Computed values

| Compound | Space group | System | Functional | Result |
|---|---|---|---|---|
| Ag5Al7 | P2/m, no. 10 | silicon dopant on an aluminum site (SiAl) (next to 7 Ag and 5 Al), 1/14 substitution | r2SCAN meta-GGA | lattice parameter a 5.767 Å; unit cell dimension b 3.927 Å; unit cell dimension c 9.116 Å; mean dopant-site bond length (CN = 12) 2.847 Å; per-atom volume change ΔV/V0 -0.293 % |
| CuMoTi6 | I4/mmm, no. 139 | - | r2SCAN meta-GGA | lattice parameter a 4.321 Å; unit cell dimension c 13.77 Å |